Co1 Ge1 Pt1 [F-43m], on the lattice of RhPtGe by optB86b-vdW → density of states within about 0.2 eV of the Fermi level 0.692 states/eV per atom, mean Fermi velocity 4.326 10⁵ m/s, largest spin moment on one atom 0.000 μB